4H-SiC, nearest-neighbor Ga_Si–P_C pair, 4H polytype, charge 0, on the C site with 4 Si at 1.89 Å and the Si site with 4 C at 1.89 to 1.90 Å, atom: C with 3 Si at 1.84 to 1.85 Å and 1 Ga at 1.97 Å, 2.0 Å from the defect
functional: r²SCAN
net Bader charge on C in the ground state: -2.53 e
defect-induced change in the Bader charge on carbon: 0.24 e

clean β-Si₃N₄(10-10) surface, C atom (in C2H5Zn; bonded to 2 H, C and Zn) of reacted ZnEt2 (split into C2H5Zn (on N) and C2H5 (on Si)), coverage = 0.76/nm2
functional: r²SCAN on r²SCAN+rVV10 geometries
remark: other products may be lower
C Bader charge (ground state): -0.29 e
Bader charge on core-ionised C, counting the hole's positive charge: -1.13 e
adsorbate Bader electron gain in the core-hole state (overstates charge transfer): 0.20

fluorinated monoclinic HfO2(001), with 7.6 bridging F per nm², C atom (bonded to 3 H and N; one of 2 alike) of intact adsorbed HNMe2, coverage 0.95 per nm²
functional: r²SCAN on r²SCAN+rVV10 geometries
remark: one of several forms of this termination; the surface is metastable, as it has a lower form
C Bader charge (ground state): 0.36 e
Bader charge on core-ionised C, counting the hole's positive charge: -0.78 e
adsorbate Bader electron gain in the core-hole state (overstates charge transfer): 0.12
peak-to-peak variation of the initial-state carbon 1s shift among like atoms: 0.09 eV

(0001) face of ruthenium with 25% of its hcp hollows filled by oxygen in a 2×2 superstructure, C atom (in C13H17HfO; bonded to 3 H and O) of reacted Hf(MeCp)2Me(OMe) (split into C13H17HfO (on O) and CH3 (on Ru)), coverage = 0.57/nm2
functional: r²SCAN on r²SCAN+rVV10 geometries
remark: other products may be lower
C Bader charge (ground state): 0.55 e
Bader charge on core-ionised C, counting the hole's positive charge: -0.55 e
adsorbate Bader electron gain in the core-hole state (overstates charge transfer): 0.34

p(2×2) asymmetric-dimer reconstruction of clean Ge(100), C atom (bonded to 3 H and C; one of 2 alike) of intact adsorbed AlMe2(OiPr), coverage = 0.78/nm2
functional: r²SCAN on r²SCAN+rVV10 geometries
C Bader charge (ground state): 0.07 e
Bader charge on core-ionised C, counting the hole's positive charge: -1.09 e
adsorbate Bader electron gain in the core-hole state (overstates charge transfer): 0.13
peak-to-peak variation of the initial-state carbon 1s shift among like atoms: 0.13 eV

clean (110) surface of tungsten, C atom (in C5H13O2Si; bonded to 2 H, C and Si) of reacted Si(nPr)(OMe)3 (split into C5H13O2Si (on W) and CH3O (on W)), coverage = 0.67/nm2
functional: r²SCAN on r²SCAN+rVV10 geometries
remark: other products may be lower
C Bader charge (ground state): -0.71 e
Bader charge on core-ionised C, counting the hole's positive charge: -1.34 e
adsorbate Bader electron gain in the core-hole state (overstates charge transfer): 0.58

hydroxylated α-Al₂O₃(0001) (15.3 bridging OH/nm²), C atom (in a molecule with no bond to the surface; bonded to 3 H and Si; one of 3 alike) of intact adsorbed SiMe3(OMe), coverage = 0.73/nm2
functional: r²SCAN on r²SCAN+rVV10 geometries
C Bader charge (ground state): -0.77 e
Bader charge on core-ionised C, counting the hole's positive charge: -1.42 e
adsorbate Bader electron gain in the core-hole state (overstates charge transfer): 0.06
peak-to-peak variation of the initial-state carbon 1s shift among like atoms: 0.19 eV

AlN(0001), with three F for every four top Al atoms, C atom (bonded to 3 H and Ga) of intact adsorbed GaMe3, coverage 1.00 per nm²
functional: r²SCAN on r²SCAN+rVV10 geometries
remark: the slab has an unscreened polarization field; at best metastable, as a reacted form is lower; a bond of the surface opens
C Bader charge (ground state): -0.42 e
Bader charge on core-ionised C, counting the hole's positive charge: -1.23 e
adsorbate Bader electron gain in the core-hole state (overstates charge transfer): 0.13

bare Mo(110), C atom (bonded to 3 H and N; one of 2 alike) of intact adsorbed SiH3(NMe2), coverage 0.89 per nm²
functional: r²SCAN on r²SCAN+rVV10 geometries
remark: at best metastable, as a reacted form is lower
C Bader charge (ground state): 0.32 e
Bader charge on core-ionised C, counting the hole's positive charge: -0.79 e
adsorbate Bader electron gain in the core-hole state (overstates charge transfer): 0.52

(101) surface of α-cristobalite SiO₂ with a single-silanol density of 4.9 nm⁻², C atom (in C7H14HfN3; bonded to 3 H and N; one of 2 alike) of the adsorbed product of the step O-Hf(C5H5)(NMe2)2* + N2H4 → O-Hf(C5H5)(NMe2)(NHNH2)* + HNMe2 (earlier: HfCp(NMe2)3 binds at O-H and loses NMe2 as HNMe2), coverage = 0.61/nm2
functional: r²SCAN on r²SCAN+rVV10 geometries
remark: the product may have lower forms
C Bader charge (ground state): 0.34 e
Bader charge on core-ionised C, counting the hole's positive charge: -0.78 e
adsorbate Bader electron gain in the core-hole state (overstates charge transfer): 0.09

Si0.5Ge0.5(100)-(2×1), with one H on each dimer atom, C atom (in C2H5Zn; bonded to 3 H and C) of the adsorbed product of the step Si-H* + ZnEt2 → Si-ZnEt* + C2H6, coverage 0.82 per nm²
functional: r²SCAN on r²SCAN+rVV10 geometries
remark: one random arrangement of the alloy; the product may have lower forms
C Bader charge (ground state): 0.04 e
Bader charge on core-ionised C, counting the hole's positive charge: -1.07 e
adsorbate Bader electron gain in the core-hole state (overstates charge transfer): 0.24

p(2×2) asymmetric-dimer reconstruction of clean Si(100), C atom (bonded to 2 H, N and C) of intact adsorbed EtNH2, coverage = 0.85/nm2
functional: r²SCAN on r²SCAN+rVV10 geometries
C Bader charge (ground state): 0.26 e
Bader charge on core-ionised C, counting the hole's positive charge: -0.78 e
adsorbate Bader electron gain in the core-hole state (overstates charge transfer): 0.20